InSH in Pm
functional: M05
theoretical E_gap: 3.41 eV

alpha-manganese selenide
functional: GGA-PBEsol
remark: not the ground state
density of electronic states g(E) within roughly 0.4 eV on either side of the Fermi level: 0.642 states/eV per atom
spin polarization near E_F: -28.54 %
largest local magnetic moment (spin contribution): 4.041 μB

Al2MnGe in P63/mmc
functional: PBEsol+DMFT
largest local d moment surviving at long times in the paramagnet: 0.314 μB
largest instantaneous d-shell moment m_inst: 1.901 μB
m*/m_band: 1.319

Hf2Zn in I4/mmm
functional: HSE
density of electronic states g(E) within roughly 0.4 eV on either side of the Fermi level: 0.500 states/eV per atom

AuLaO3 in Ama2
functional: r²SCAN
lowest photon energy hν with α ≥ 10 μm⁻¹: 2.835 eV
reflectivity R(λ = 589 nm): 19.98 %
589 nm refractive index: 2.617
extinction coefficient κ (λ = 589 nm): 0.002
193 nm refractive index: 1.999
extinction coefficient κ (λ = 193 nm): 0.932

Al2AgCuO4 in R-3m, 1 + 1 superlattice
functional: BLYP
remark: doubtful: it includes the strain energy of another functional's geometry
E_f: -2.21 eV/atom

Li2Cd2Ag in P4/m, 1 + 1 superlattice
functional: HSE
density of electronic states g(E) within roughly 0.4 eV on either side of the Fermi level: 0.275 states/eV per atom

CoLa2Ba in R3m
functional: GGA-PBEsol
theoretical E_gap: 0.00 eV

In3AgSbAsSe2 in Pmm2, 1 + 1 superlattice
functional: PET-OMAD-S (machine-learned potential)
bulk modulus B_0: 49 GPa

CoNbSi in F-43m
functional: MS-B86bl
volume: 14.6 Å^3/atom

BaSrMg2P2H2 in P3m1, 2 + 2 superlattice
functional: DFT-LDA
m_e*: 0.39 m0

KRbH2S2O6 in P-1, 2 + 2 superlattice
functional: r²SCAN
m_e*: 1.48 m0